amorphous InGaZnO4 of low density (5.53 g/cm³), O atom (neighbours Ga at 1.90 Å (which has 3 O), Ga at 1.91 Å (4 O), Ga at 1.93 Å (4 O); 2.35 Å from the defect) at an O vacancy (charge +1; the missing O was bonded to 1 In, 1 Ga and 1 Zn; nearest metals Ga at 1.7 Å, Zn at 1.9 Å, In at 2.3 Å, Ga at 2.8 Å and Ga at 3.3 Å) / LAK on r2SCAN geometries (remark: a learned potential made the glass; this form is never the stable one in HSE06) / s-projected atomic spin population (PAW sphere) 0.006 electrons / np↑ − np↓ within the atomic PAW sphere 0.063 electrons
amorphous In-Ga-Zn oxide (In:Ga:Zn = 1:4:1), O atom (neighbours Ga at 1.78 Å (which has 3 O), Zn at 1.90 Å (4 O), In at 2.24 Å (6 O); 3.06 Å from the defect) at an O vacancy (charge +1; the missing O was bonded to 1 In, 1 Ga and 1 Zn; nearest metals Ga at 1.7 Å, In at 2.0 Å, Zn at 2.5 Å, Ga at 3.2 Å and Ga at 3.5 Å) / LAK on r2SCAN geometries (remark: a learned potential made the glass; this form is never the stable one in HSE06) / s-projected atomic spin population (PAW sphere) 0.003 electrons / np↑ − np↓ within the atomic PAW sphere 0.078 electrons